{"compound": "Mg-substituted m-phase ZrO2 (P21/c) with a Mg cation fraction of 3.12% and a compensating O-vacancy fraction of 1.56%", "system": "+1% biaxial strain relative to the polar phase's (001) plane, lowest-energy orientation for this phase, one Zr31MgO63 SQS cell", "method": "DFT (PBEsol)", "remark": "not checked against measurements", "mean static relative permittivity at constant strain": 20.9, "static permittivity normal to the film at fixed strain, with its long axis along the film's normal and its twofold axis in the film's plane": 17.3, "average high-frequency dielectric constant ε∞": 5.24, "lowest principal static dielectric constant at constant strain": 17.2, "intermediate principal static dielectric constant (strain-clamped)": 22.6, "highest principal static k value at fixed strain": 23.0}
{"compound": "Gd/Ta co-substituted Pca2₁ Hf0.5Zr0.5O2 (Gd on 12.5% of cation sites, Ta on 12.5% of cation sites)", "system": "fully relaxed, single Hf12Zr12Gd4Ta4O64 SQS", "method": "DFT (PBEsol)", "mean static relative permittivity at constant strain": 26.1, "static dielectric constant along the long a axis at fixed strain": 22.6, "b-axis static k value at fixed strain": 29.0, "clamped static relative permittivity along the polar axis c": 26.6}
{"compound": "Mg-substituted m-phase Hf0.5Zr0.5O2 (P21/c) with a Mg cation fraction of 3.12% and a compensating O-vacancy fraction of 1.56%", "system": "0% biaxial strain relative to the polar phase's (111) plane, lowest-energy orientation for this phase, one Zr16Hf15MgO63 SQS cell", "method": "r2SCAN+rVV10", "remark": "not checked against measurements; the monoclinic phase is strongly distorted", "mean static relative permittivity at constant strain": 27.3, "clamped out-of-plane static permittivity, long axis ≈55° and twofold axis ≈55° from the film normal, normal within its acute angle": 22.6, "average high-frequency dielectric constant ε∞": 4.66, "lowest principal static dielectric constant at constant strain": 16.5, "intermediate principal static dielectric constant (strain-clamped)": 23.4, "highest principal static k value at fixed strain": 42.1}
{"compound": "vacancy-compensated Co-doped Pca2₁ Hf0.5Zr0.5O2, Co on 3.12% of cation sites and vacancies on 1.56% of O sites", "system": "fully relaxed, single Zr16Hf15CoO63 SQS", "method": "DFT (PBEsol)", "mean static relative permittivity at constant strain": 24.3, "static dielectric constant along the long a axis at fixed strain": 21.3, "b-axis static k value at fixed strain": 26.2, "clamped static relative permittivity along the polar axis c": 25.4}
{"compound": "vacancy-compensated Sr-doped Pca2₁ ZrO2, Sr on 6.25% of cation sites and vacancies on 3.12% of O sites", "system": "(001) film, εxx = εyy = -2%, single SQS cell (Zr30Sr2O62)", "method": "r2SCAN meta-GGA", "remark": "not checked against measurements", "mean static relative permittivity at constant strain": 24.6, "static dielectric constant normal to the film at fixed strain": 28.7, "average high-frequency dielectric constant ε∞": 4.91, "static dielectric constant along the long a axis at fixed strain": 21.2, "b-axis static k value at fixed strain": 23.8, "clamped static relative permittivity along the polar axis c": 28.7}
{"compound": "monoclinic HfO2, space group P21/c, with Sn substituted on 18.8% of the cation sublattice", "system": "fully relaxed, single Hf26Sn6O64 SQS", "method": "DFT-LDA", "mean static relative permittivity at constant strain": 17.4, "lowest principal static dielectric constant at constant strain": 14.3, "intermediate principal static dielectric constant (strain-clamped)": 17.9, "highest principal static k value at fixed strain": 20.0}
{"compound": "monoclinic (P21/c) Hf0.5Zr0.5O2 with Al on 6.25% of the cation sites and compensating vacancies on 1.56% of the O sites", "system": "clamped to the polar phase's (111) plane at -2% biaxial strain, in its own lowest orientation, one quasi-random Hf15Zr15Al2O63 cell", "method": "r2SCAN+rVV10", "remark": "not checked against measurements; the monoclinic phase is strongly distorted", "mean static relative permittivity at constant strain": 21.7, "clamped out-of-plane static permittivity, long axis ≈55° and twofold axis ≈55° from the film normal, normal within its acute angle": 19.5, "average high-frequency dielectric constant ε∞": 4.63, "lowest principal static dielectric constant at constant strain": 15.7, "intermediate principal static dielectric constant (strain-clamped)": 20.8, "highest principal static k value at fixed strain": 28.6}
{"compound": "monoclinic (P21/c) ZrO2", "system": "stress-free", "method": "DFT-LDA", "mean static relative permittivity at constant strain": 19.5, "lowest principal static dielectric constant at constant strain": 15.9, "intermediate principal static dielectric constant (strain-clamped)": 20.3, "highest principal static k value at fixed strain": 22.3}
{"compound": "monoclinic (P21/c) ZrO2 with Mn on 3.12% of the cation sites and compensating vacancies on 1.56% of the O sites", "system": "stress-free, one quasi-random Zr31MnO63 cell", "method": "r2SCAN meta-GGA", "mean static relative permittivity at constant strain": 19.8, "lowest principal static dielectric constant at constant strain": 16.7, "intermediate principal static dielectric constant (strain-clamped)": 20.7, "highest principal static k value at fixed strain": 22.0}
{"compound": "polar orthorhombic ZrO2 doped with 3.12% Ca (cation-site basis) with both compensating (1.56%) and uncompensated (1.56%) vacancies on the O sites", "system": "fully relaxed, single Zr31CaO62 SQS", "method": "r2SCAN+rVV10", "remark": "not checked against measurements", "mean static relative permittivity at constant strain": 25.5, "average high-frequency dielectric constant ε∞": 5.18, "static dielectric constant along the long a axis at fixed strain": 21.4, "b-axis static k value at fixed strain": 26.4, "clamped static relative permittivity along the polar axis c": 28.7}
{"compound": "La-substituted m-phase Hf0.75Zr0.25O2 (P21/c) with a La cation fraction of 6.25% and a compensating O-vacancy fraction of 1.56%", "system": "fully relaxed, single Hf23Zr7La2O63 SQS", "method": "r2SCAN+rVV10", "mean static relative permittivity at constant strain": 18.6, "lowest principal static dielectric constant at constant strain": 15.5, "intermediate principal static dielectric constant (strain-clamped)": 19.6, "highest principal static k value at fixed strain": 20.7}
{"compound": "rutile phase of TiO2", "system": "(111) film biaxially strained by 0%, P42/mnm structure, indexed on the parent rutile cell with a ≤ b, single domain, clamped at constant strain, 0 K", "method": "r2SCAN+rVV10 with PBEsol's Born charges and ε∞", "remark": "this method missed its lab check; undoped rutile TiO2 comes out much too soft", "mean static relative permittivity": 326, "through-thickness static relative permittivity": 360, "static k-value in the a direction": 272, "static permittivity in the b direction": 272, "εc(0)": 435}